Within r2SCAN, the F–Pt complex (F_i–Pt_Si) in c-Si (in its lowest form at each charge) is found to have a V_rel (q = 0) of 11.3 Å3, a (dE_f/dε_∥)_min over orientations, (001) biaxial strain, tension positive, q = 0 of -129 meV/%, a (dE_f/dε_∥)_max over orientations, (001) biaxial strain, tension positive, q = 0 of -2 meV/%, a strain derivative of the defect formation energy for uniaxial stress along [110] (tensile strain positive), charge state 0, minimum over defect orientations of -130 meV/% and a strain sensitivity of the defect formation energy under [110] uniaxial tensile stress, signed maximum over orientations (q = 0) of 9 meV/%.
A vanadium substitutional on Ga in CuAu-type In0.5Ga0.5As (an ordered alloy, in its lowest form at each charge) was studied in HSE06 (remark: not checked against measurements), where its V_rel (q = 0) equals 1.3 Å3, its dE_f/dε for biaxial strain in the (001) plane, tension positive, q = 0 equals -20 meV/% and its strain coefficient of the formation energy under uniaxial tensile stress along [100] of the tetragonal cell, charge 0 equals -10 meV/%.
Al on Si's site next to Al on Si's site in HfSiO4 [I41/amd] (in its lowest form at each charge) was studied in r2SCAN (remark: the pair may not be bound; not checked against measurements), where its defect relaxation volume in charge state -2 at EF = E_VBM equals 10.8 Å3, its relaxation volume of the defect with charge -2, electron chemical potential at the CBM equals 2.8 Å3, its rate of change of the formation energy with equibiaxial tensile strain in (001), charge -2, Fermi level at the top of the valence band equals -81 meV/%, its lowest slope of formation energy vs. tensile strain among defect orientations, uniaxial stress along [100], charge -2, Fermi level at the valence band maximum equals -39 meV/% and its strain coefficient of the formation energy (tension positive) for uniaxial loading along [100] with free lateral relaxation, most positive over orientations, charge -2, Fermi level at EV equals -38 meV/%.
The vacancy–Te complex (V_P–Te_P) in zinc-blende GaP [No. 216] (in its lowest form at each charge) was studied in HSE06 (remark: not checked against measurements), where its V_rel (q = 0) equals -4.8 Å3, its (dE_f/dε_∥)_min over orientations, (001) biaxial strain, tension positive, q = 0 equals -60 meV/%, its (dE_f/dε_∥)_max over orientations, (001) biaxial strain, tension positive, q = 0 equals 209 meV/%, its strain derivative of the defect formation energy for uniaxial stress along [110] (tensile strain positive), charge state 0, minimum over defect orientations equals -48 meV/% and its strain sensitivity of the defect formation energy under [110] uniaxial tensile stress, signed maximum over orientations (q = 0) equals 116 meV/%.
Migration of the C interstitial in Zr [No. 194] (at the highest saddle for diffusion within the (001) plane, C next to 6 Zr) was studied in r2SCAN (remark: rough, from a coarse k-mesh), where its Ω_rel equals 5.1 Å3.
Interstitial C in TaN [P-62m] (most stable site, C takes a site of N and pushes that atom out, C next to 5 Ta, host N displaced off the lattice sites) was studied in r2SCAN (remark: rough, from a coarse k-mesh), where its Ω_rel equals 7.5 Å3.
A N interstitial in TiB2 [No. 191] (another low site, N next to 2 B and 3 Ti, 1.61 Å from the nearest ideal B site) was studied in r2SCAN (remark: rough, from a coarse k-mesh), where its Ω_rel equals 9.3 Å3.
Within HSE06, the Si–Sc complex (Si_Hf–Sc_Hf) in ferroelectric orthorhombic HfO2 (in its lowest form at each charge) (remark: not checked against measurements) is found to have a defect relaxation volume in charge state -1 at EF = E_VBM of -1.5 Å3, a relaxation volume of the defect with charge -1, electron chemical potential at the CBM of -2.9 Å3, a rate of change of the formation energy with equibiaxial tensile strain in (001), charge -1, Fermi level at the top of the valence band of 53 meV/% and a strain derivative of the defect formation energy under uniaxial tension along [100], charge state -1, Fermi level at the VBM of 24 meV/%.
The Zn–Mg complex (Zn_Al–Mg_Al) in alpha-Al2O3 [No. 167] (in its lowest form at each charge) was studied in HSE06 (remark: not checked against measurements), where its defect relaxation volume in charge state +1 at EF = E_VBM equals 10.3 Å3 and its relaxation volume of the defect with charge +1, electron chemical potential at the CBM equals 18.5 Å3.
Within r2SCAN, the Cd–Be complex (Cd_Ga–Be_Ga) in wurtzite GaN [No. 186] (in its lowest form at each charge) (remark: the pair may not be bound; not checked against measurements) is found to have a defect relaxation volume in charge state -2 at EF = E_VBM of 2.0 Å3, a relaxation volume of the defect with charge -2, electron chemical potential at the CBM of -9.5 Å3, a rate of change of the formation energy with equibiaxial tensile strain in (001), charge -2, Fermi level at the top of the valence band of 16 meV/%, a lowest slope of formation energy vs. tensile strain among defect orientations, uniaxial stress along [100], charge -2, Fermi level at the valence band maximum of 0 meV/% and a strain coefficient of the formation energy (tension positive) for uniaxial loading along [100] with free lateral relaxation, most positive over orientations, charge -2, Fermi level at EV of 11 meV/%.
Within DD-r²SCAN, the vacancy–Si complex (V_As–Si_As) in zinc-blende GaAs [No. 216] (in its lowest form at each charge) (remark: the pair may not be bound) is found to have a defect relaxation volume in charge state -2 at EF = E_VBM of -25.7 Å3, a relaxation volume of the defect with charge -2, electron chemical potential at the CBM of -62.2 Å3, a (dE_f/dε_∥)_min over orientations, (001) biaxial strain, tension positive, q = -2, EF = E_VBM of 40 meV/%, a (dE_f/dε_∥)_max over orientations, (001) biaxial strain, tension positive, q = -2, EF = E_VBM of 331 meV/%, a lowest slope of formation energy vs. tensile strain among defect orientations, uniaxial stress along [110], charge -2, Fermi level at the valence band maximum of 13 meV/% and a strain coefficient of the formation energy (tension positive) for uniaxial loading along [110] with free lateral relaxation, most positive over orientations, charge -2, Fermi level at EV of 171 meV/%.
Within HSE06, Be on Al's site next to Y on Al's site in wurtzite AlN [P63mc] (in its lowest form at each charge) (remark: not checked against measurements) is found to have a V_rel (q = 0) of 6.8 Å3, a dE_f/dε for biaxial strain in the (001) plane, tension positive, q = 0 of -157 meV/%, a strain derivative of the defect formation energy for uniaxial stress along [100] (tensile strain positive), charge state 0, minimum over defect orientations of -86 meV/% and a strain sensitivity of the defect formation energy under [100] uniaxial tensile stress, signed maximum over orientations (q = 0) of -29 meV/%.
Migration of the Ar interstitial in AlMo3 [No. 223] (at the highest saddle for diffusion in three dimensions, Ar next to 1 Al and 4 Mo) was studied in r2SCAN (remark: rough, from a coarse k-mesh), where its Ω_rel equals 23.4 Å3.
N bound to the Si vacancy in TiSi2 [No. 63] (the lowest of the inequivalent Si sites, N next to 3 Si and 2 Ti) was studied in r2SCAN (remark: rough, from a coarse k-mesh), where its Ω_rel equals 4.2 Å3.
Within DD-r²SCAN, the H–La complex (H_i–La_Ca) in CaF2 [No. 225] (in its lowest form at each charge) (remark: not checked against measurements) is found to have a V_rel (q = 0) of 13.2 Å3, a (dE_f/dε_∥)_min over orientations, (001) biaxial strain, tension positive, q = 0 of -131 meV/%, a (dE_f/dε_∥)_max over orientations, (001) biaxial strain, tension positive, q = 0 of -102 meV/%, a strain derivative of the defect formation energy for uniaxial stress along [110] (tensile strain positive), charge state 0, minimum over defect orientations of -36 meV/% and a strain sensitivity of the defect formation energy under [110] uniaxial tensile stress, signed maximum over orientations (q = 0) of -28 meV/%.
Within DD-r²SCAN, Si on Y's site next to a vacancy of Y in cubic Y2O3 [Ia-3] (in its lowest form at each charge) (remark: not checked against measurements) is found to have a defect relaxation volume in charge state -2 at EF = E_VBM of -3.5 Å3, a relaxation volume of the defect with charge -2, electron chemical potential at the CBM of -12.8 Å3, a (dE_f/dε_∥)_min over orientations, (001) biaxial strain, tension positive, q = -2, EF = E_VBM of -79 meV/%, a (dE_f/dε_∥)_max over orientations, (001) biaxial strain, tension positive, q = -2, EF = E_VBM of 106 meV/%, a lowest slope of formation energy vs. tensile strain among defect orientations, uniaxial stress along [110], charge -2, Fermi level at the valence band maximum of -38 meV/% and a strain coefficient of the formation energy (tension positive) for uniaxial loading along [110] with free lateral relaxation, most positive over orientations, charge -2, Fermi level at EV of 58 meV/%.
Within HSE06, the S–Li complex (S_O–Li_Ga) in monoclinic Ga2O3 (in its lowest form at each charge) (remark: not checked against measurements) is found to have a defect relaxation volume in charge state +2 at EF = E_VBM of 13.0 Å3, a relaxation volume of the defect with charge +2, electron chemical potential at the CBM of 27.8 Å3, a rate of change of the formation energy with equibiaxial tensile strain in (001), charge +2, Fermi level at the top of the valence band of -35 meV/% and a strain derivative of the defect formation energy under uniaxial tension along [100], charge state +2, Fermi level at the VBM of 80 meV/%.
V_Os at the I2 basal-plane stacking fault on (0001) in Os [No. 194] was studied in r2SCAN, where its relaxation volume Ω_rel in the bulk-like region distant from the fault equals -4.0 Å3.
The S–C complex (S_C–C_Si) in 4H-SiC (in its lowest form at each charge) was studied in DD-r²SCAN (remark: not checked against measurements), where its V_rel (q = 0) equals 1.7 Å3, its dE_f/dε for biaxial strain in the (001) plane, tension positive, q = 0 equals -108 meV/%, its strain derivative of the defect formation energy for uniaxial stress along [100] (tensile strain positive), charge state 0, minimum over defect orientations equals -92 meV/% and its strain sensitivity of the defect formation energy under [100] uniaxial tensile stress, signed maximum over orientations (q = 0) equals 55 meV/%.
The Ga–Al complex (Ga_Mg–Al_Mg) in MgO [No. 225] (in its lowest form at each charge) was studied in HSE06 (remark: not checked against measurements), where its V_rel (q = 0) equals 9.9 Å3, its (dE_f/dε_∥)_min over orientations, (001) biaxial strain, tension positive, q = 0 equals -145 meV/%, its (dE_f/dε_∥)_max over orientations, (001) biaxial strain, tension positive, q = 0 equals -139 meV/%, its strain derivative of the defect formation energy for uniaxial stress along [110] (tensile strain positive), charge state 0, minimum over defect orientations equals -98 meV/% and its strain sensitivity of the defect formation energy under [110] uniaxial tensile stress, signed maximum over orientations (q = 0) equals -40 meV/%.
Within r2SCAN, a He interstitial in IrSi [No. 62] (most stable site, He next to 4 Si and 5 Ir) (remark: rough, from a coarse k-mesh) is found to have an Ω_rel of 4.8 Å3.
The H–Ca complex (H_i–Ca_La) in rhombohedral AlLaO3 (in its lowest form at each charge) was studied in DD-r²SCAN (remark: rough, as the host's stress is far from linear; not checked against measurements), where its V_rel (q = 0) equals 0.9 Å3, its dE_f/dε for biaxial strain in the (001) plane, tension positive, q = 0 equals -39 meV/%, its strain derivative of the defect formation energy for uniaxial stress along [100] (tensile strain positive), charge state 0, minimum over defect orientations equals -23 meV/% and its strain sensitivity of the defect formation energy under [100] uniaxial tensile stress, signed maximum over orientations (q = 0) equals -2 meV/%.
Within DD-r²SCAN, a Mo substitutional in cubic diamond (C) (in its lowest form at each charge) is found to have a defect relaxation volume in charge state +1 at EF = E_VBM of 14.1 Å3, a relaxation volume of the defect with charge +1, electron chemical potential at the CBM of 15.0 Å3, a (dE_f/dε_∥)_min over orientations, (001) biaxial strain, tension positive, q = +1, EF = E_VBM of -795 meV/%, a (dE_f/dε_∥)_max over orientations, (001) biaxial strain, tension positive, q = +1, EF = E_VBM of -623 meV/%, a lowest slope of formation energy vs. tensile strain among defect orientations, uniaxial stress along [110], charge +1, Fermi level at the valence band maximum of -393 meV/% and a strain coefficient of the formation energy (tension positive) for uniaxial loading along [110] with free lateral relaxation, most positive over orientations, charge +1, Fermi level at EV of -308 meV/%.
Within DD-r²SCAN, the Sr–La complex (Sr_Hf–La_Zr) in ordered Hf0.5Zr0.5O2 [No. 7] (an ordered alloy, in its lowest form at each charge) (remark: the pair may not be bound; not checked against measurements) is found to have a defect relaxation volume in charge state -3 at EF = E_VBM of 30.2 Å3, a relaxation volume of the defect with charge -3, electron chemical potential at the CBM of 23.7 Å3, a rate of change of the formation energy with equibiaxial tensile strain in (001), charge -3, Fermi level at the top of the valence band of -522 meV/% and a strain derivative of the defect formation energy under uniaxial tension along [100], charge state -3, Fermi level at the VBM of -85 meV/%.
The vacancy–C complex (V_Al–C_i) in LuAl3 [No. 221] was studied in r2SCAN, where its defect relaxation volume (216-site supercell) equals 9.9 Å3, its minimum interatomic distance between the defect atom and Al equals 1.98 Å, its C defect to vacant-site-center distance equals 2.21 Å and its Bader charge on the C point-defect atom equals -2.86 e.
The Ta–Si complex (Ta_Zr–Si_Zr) in monoclinic ZrO2 (in its lowest form at each charge) was studied in r2SCAN (remark: not checked against measurements), where its defect relaxation volume in charge state -1 at EF = E_VBM equals 5.5 Å3, its relaxation volume of the defect with charge -1, electron chemical potential at the CBM equals 5.4 Å3, its rate of change of the formation energy with equibiaxial tensile strain in (001), charge -1, Fermi level at the top of the valence band equals 50 meV/% and its strain derivative of the defect formation energy under uniaxial tension along [100], charge state -1, Fermi level at the VBM equals -113 meV/%.
Within HSE06, the H–vacancy complex (H_i–V_Cd) in cubic CdTe (in its lowest form at each charge) (remark: not checked against measurements) is found to have a defect relaxation volume in charge state +1 at EF = E_VBM of 12.5 Å3, a relaxation volume of the defect with charge +1, electron chemical potential at the CBM of 26.2 Å3, a (dE_f/dε_∥)_min over orientations, (001) biaxial strain, tension positive, q = +1, EF = E_VBM of -50 meV/%, a (dE_f/dε_∥)_max over orientations, (001) biaxial strain, tension positive, q = +1, EF = E_VBM of 35 meV/%, a lowest slope of formation energy vs. tensile strain among defect orientations, uniaxial stress along [110], charge +1, Fermi level at the valence band maximum of -28 meV/% and a strain coefficient of the formation energy (tension positive) for uniaxial loading along [110] with free lateral relaxation, most positive over orientations, charge +1, Fermi level at EV of 28 meV/%.
Within RPBE, the vacancy–Ge complex (V_Ta–Ge_Ta) in body-centered cubic Ta (in the lowest form on its migration path) (remark: the same calculation in PBEsol missed its lab check) is found to have an Ω_rel of -11.7 Å3.
Within HSE06, N on Ge's site next to a vacancy of Ge in diamond-cubic Ge [Fd-3m] (in its lowest form at each charge) (remark: the spin is unsure) is found to have a defect relaxation volume in charge state -1 at EF = E_VBM of -33.8 Å3, a relaxation volume of the defect with charge -1, electron chemical potential at the CBM of -42.0 Å3, a rate of change of the formation energy with equibiaxial tensile strain in (001), charge -1, Fermi level at the top of the valence band of 199 meV/%, a lowest slope of formation energy vs. tensile strain among defect orientations, uniaxial stress along [110], charge -1, Fermi level at the valence band maximum of 29 meV/% and a strain coefficient of the formation energy (tension positive) for uniaxial loading along [110] with free lateral relaxation, most positive over orientations, charge -1, Fermi level at EV of 165 meV/%.
Si on Sb's site next to a vacancy of Sb in zinc-blende GaSb [F-43m] (in its lowest form at each charge) was studied in DD-r²SCAN (remark: not checked against measurements), where its defect relaxation volume in charge state +2 at EF = E_VBM equals 13.4 Å3, its relaxation volume of the defect with charge +2, electron chemical potential at the CBM equals 59.9 Å3, its (dE_f/dε_∥)_min over orientations, (001) biaxial strain, tension positive, q = +2, EF = E_VBM equals -57 meV/%, its (dE_f/dε_∥)_max over orientations, (001) biaxial strain, tension positive, q = +2, EF = E_VBM equals -51 meV/%, its lowest slope of formation energy vs. tensile strain among defect orientations, uniaxial stress along [110], charge +2, Fermi level at the valence band maximum equals -32 meV/% and its strain coefficient of the formation energy (tension positive) for uniaxial loading along [110] with free lateral relaxation, most positive over orientations, charge +2, Fermi level at EV equals -24 meV/%.
A C interstitial in Ni [No. 225] (in the lowest form on its migration path) was studied in PBEsol (remark: the same calculation in RPBE missed its lab check), where its Ω_rel equals 7.2 Å3.
Within r2SCAN, a He interstitial in WN [No. 221] (most stable site, He next to 6 N) (remark: rough, from a coarse k-mesh) is found to have an Ω_rel of 1.5 Å3.